Formula  Symmetry  Method  Result
Tl₂CdTiO₄  Pmn2₁  r2SCAN+rVV10  principal EFG component V_zz at the Tl site -16.3 ×10²¹ V/m²; quadrupole asymmetry parameter for thallium 0.29; principal EFG component V_zz at the Cd site -8.27 ×10²¹ V/m²; quadrupole asymmetry parameter for cadmium 0.66; principal EFG component V_zz at the Ti site 2.11 ×10²¹ V/m²; quadrupole asymmetry parameter for titanium 0.69
Sr₂Cu₂S₃  C2/m  r2SCAN  elastic constant C11 76.1 GPa; elastic constant C12 34.0 GPa; elastic constant C13 23.6 GPa; elastic constant C22 137 GPa; elastic constant C23 17.9 GPa; elastic constant C33 75.7 GPa
ZrV₁₄W  Cmmm  r2SCAN  average partial charge on zirconium by Bader partitioning 0.69 e; average partial charge on vanadium by Bader partitioning 0.06 e; average partial charge on tungsten by Bader partitioning -1.59 e
Rb₂Pu₂ZrS₆  C2/m  r2SCAN+rVV10  number of 3p electrons per sulfur atom in filled states 4.7; centroid of the occupied S 3p PDOS (E_VBM = 0) -2.87 eV